DFT results

DFT (r2SCAN) run on amorphous InGaZnO4 of low density (5.53 g/cm³), Ga atom (bonded to 4 O; 3.53 Å from the defect) at an O vacancy (charge +2; the missing O was bonded to 3 In and 1 Zn; nearest metals In at 2.2 Å, In at 2.4 Å, In at 2.8 Å, In at 3.3 Å and Zn at 3.5 Å) (remark: such values missed their lab check; a learned potential made the glass; includes a lasting rearrangement of the glass) finished: quadrupole interaction constant C_Q of the ⁷¹Ga nucleus = -14.0 MHz, asymmetry parameter η of the electric field gradient tensor = 0.31